Computed values

Sc5IrZn4 in P4/mmm, (110) surface, 9.3 Å film
functional: DFT (PBEsol)
E$_{surf}$: 1.47 J/m²

AgCo$_{2}$GaF$_{8}$ in #65, Pb$_\text{Ag}$ center, 1 in 4
functional: revPBE0
remark: not the ground state
computed maximum gap around the Fermi energy: 3.948 eV
computed energy gap between occupied and unoccupied states: 0.157 eV
M$_{tot}$ per cell: 23 μ_B
maximum spin magnetic moment on a single atom: 2.678 μ_B

AlGa$_{3}$NPAs$_{2}$ in #8
functional: DFT (r2SCAN)
bulk modulus: 96 GPa

SrMgZn(11$\bar{2}$0) surface in #187, 12.0 Å film
functional: hybrid DFT (HSE06)
computed energy band gap: 0.00 eV

TiMo$_{3}$C$_{2}$N$_{2}$ in #156
functional: hybrid DFT (HSE06)
average DOS within approximately ±0.4 eV of the Fermi level: 0.243 states/eV per atom
spin polarization P close to the Fermi level: -9.39 %
maximum spin magnetic moment on a single atom: 0.504 μ_B

Fe$_{5}$Co$_{3}$B$_{8}$ in #8
functional: DFT (PBEsol)
volumetric mass density: 7.357 g cm⁻³
mean nearest-neighbour distance: 1.951 Å
a: 7.841 Å
lattice parameter b: 5.992 Å
c-axis lattice parameter: 5.212 Å
conventional unit cell angle β: 90.22 deg

ordered W$_{0.2}$Mo$_{0.8}$S$_{2}$ in #8, freestanding sheet, 2 layers
functional: BEEF-vdW
remark: doubtful
valence band maximum below the vacuum level: 5.78 eV

Mn2Zr3S8 in C2/m
functional: DFT (PBEsol)
net spin moment: 0.72 μB per atom